## an O vacancy near the interface of SiO2 on Si(001), 0.0 Å into the Si from interface 1, total charge 0, reaction: among the atoms of Si-Si + HCl, a step that breaks Si-Si and Cl-H and forms Si-H, Si-H and Si-Cl
r²SCAN results
remark: one path at one site in one model; a more direct path may be much lower; not checked against measurements
E_TS relative to neutral site + HCl(g): 1.78 eV